r2SCAN+D3(BJ)+SOC predicts that Sn<sub>2</sub>InPtBa (Imm2, no. 44) has a formation enthalpy of -0.7 eV atom⁻¹. r2SCAN+D3(BJ)-ATM predicts that hafnium pyrovanadate (HfV<sub>2</sub>O<sub>7</sub>) (Pa-3, no. 205) (remark: doubtful: it includes the strain energy of another functional's geometry) has a formation enthalpy of -2.9 eV atom⁻¹. LDA gives V<sub>2</sub>CuO<sub>4</sub> (Fd-3m, no. 227) (remark: not the ground state; doubtful: it includes the strain energy of another functional's geometry) a formation enthalpy of -2.2 eV atom⁻¹. rSCAN predicts that BaPbTi3O8 (Cm) (remark: doubtful: it includes the strain energy of another functional's geometry) has a formation enthalpy of -3.1 eV atom⁻¹.